Simulation summary

| Formula | Symmetry | Theory | Result |
|---|---|---|---|
| monoclinic Ba4As | Cm | r2SCAN+rVV10 | V/N 49.9 Å³ per atom |
| monoclinic KAgVBr6 | C2 | HSE06 | calculated Eg^dir 1.25 eV |
| hexagonal Gd3RhAu2In3 | P-62m | r2SCAN | magnitude of the Gd spin magnetic moment with spin-orbit coupling 7.11 μ_B |
| triclinic C16H18OS | P-1 | r2SCAN+rVV10 | energy above the convex hull 144 meV/atom; E_coh per atom 4.85 eV/atom; crystal density 1.33 g/cm3 |